Computed values

MgAl₂S₄ (magnesium thioaluminate) (space group No. 62) by r2SCAN => density-of-states mass of conduction electrons 1.3 m0, effective density of states at the conduction band edge at 300 K 3.5e+19 cm⁻³, energy difference between the first and second conduction bands 0.28 eV, effective mass (holes) 1.7 m0, density of states effective mass of holes 4.1 m0, Nv at 300 K 2.1e+20 cm⁻³
Na₃Ni(CO₃)(PO₄) (sodium nickel carbonophosphate) (space group No. 11) by r2SCAN+U => density-of-states mass of conduction electrons 25 m0, effective density of states at the conduction band edge at 300 K 3.1e+21 cm⁻³, spacing of the two lowest conduction bands in the spin channel of the CBM 0.02 eV, effective mass (holes) 23 m0, density of states effective mass of holes 14 m0, Nv at 300 K 1.3e+21 cm⁻³
AuCl (gold(I) chloride) (space group No. 141) by r2SCAN+rVV10 => density-of-states mass of conduction electrons 0.19 m0, effective density of states at the conduction band edge at 300 K 2.1e+18 cm⁻³, energy difference between the first and second conduction bands 0.23 eV, effective mass (holes) 0.56 m0, density of states effective mass of holes 0.90 m0, Nv at 300 K 2.1e+19 cm⁻³
K2MnO4 (space group Pnma) by r2SCAN+U => density-of-states mass of conduction electrons 2.6 m0, effective density of states at the conduction band edge at 300 K 1e+20 cm⁻³, spacing of the two lowest conduction bands in the spin channel of the CBM 0.00 eV, separation between Ec↑ and Ec↓ 0.92 eV, effective mass (holes) 5.1 m0, density of states effective mass of holes 3.5 m0
ZrGaBiO₅ (space group No. 15) by r2SCAN => density-of-states mass of conduction electrons 1.9 m0, effective density of states at the conduction band edge at 300 K 6.4e+19 cm⁻³, energy difference between the first and second conduction bands 1.15 eV, effective mass (holes) 1.0 m0, density of states effective mass of holes 1.2 m0, Nv at 300 K 3.4e+19 cm⁻³
NaLiCdF4 (space group Imma) by r2SCAN => density-of-states mass of conduction electrons 0.63 m0, effective density of states at the conduction band edge at 300 K 1.3e+19 cm⁻³, energy difference between the first and second conduction bands 3.47 eV, effective mass (holes) 4.3 m0, density of states effective mass of holes 4.2 m0, Nv at 300 K 2.2e+20 cm⁻³
MnLa₄Si₃O₁₃ (space group No. 173) by r2SCAN+U => density-of-states mass of conduction electrons 0.46 m0, effective density of states at the conduction band edge at 300 K 7.9e+18 cm⁻³, spacing of the two lowest conduction bands in the spin channel of the CBM 0.36 eV, separation between Ec↑ and Ec↓ 0.11 eV, effective mass (holes) 26 m0, density of states effective mass of holes 14 m0
Mg4B2S6O25 (space group P-3) by r2SCAN => density-of-states mass of conduction electrons 0.54 m0, effective density of states at the conduction band edge at 300 K 1e+19 cm⁻³, energy difference between the first and second conduction bands 1.78 eV, effective mass (holes) 20 m0, density of states effective mass of holes 24 m0, Nv at 300 K 2.9e+21 cm⁻³
Mg₅Rb₂As₄ (space group No. 63) by r2SCAN+rVV10 => density-of-states mass of conduction electrons 0.15 m0, effective density of states at the conduction band edge at 300 K 1.5e+18 cm⁻³, energy difference between the first and second conduction bands 0.68 eV, effective mass (holes) 0.81 m0, density of states effective mass of holes 2.9 m0, Nv at 300 K 1.2e+20 cm⁻³
Cd₂YSbO₆ (space group No. 146) by r2SCAN => density-of-states mass of conduction electrons 0.31 m0, effective density of states at the conduction band edge at 300 K 4.3e+18 cm⁻³, energy difference between the first and second conduction bands 3.08 eV, effective mass (holes) 3.9 m0, density of states effective mass of holes 6.2 m0, Nv at 300 K 3.8e+20 cm⁻³
VCuCs₂Cl₆ (space group No. 164) by r2SCAN+U+rVV10 => density-of-states mass of conduction electrons 1.3 m0, effective density of states at the conduction band edge at 300 K 3.8e+19 cm⁻³, spacing of the two lowest conduction bands in the spin channel of the CBM 1.79 eV, separation between Ec↑ and Ec↓ 1.46 eV, effective mass (holes) 19 m0, density of states effective mass of holes 14 m0
InMnMgO₄ (space group No. 91) by r2SCAN+U => density-of-states mass of conduction electrons 2.2 m0, effective density of states at the conduction band edge at 300 K 8.1e+19 cm⁻³, spacing of the two lowest conduction bands in the spin channel of the CBM 0.00 eV, effective mass (holes) 11 m0, density of states effective mass of holes 16 m0, Nv at 300 K 1.6e+21 cm⁻³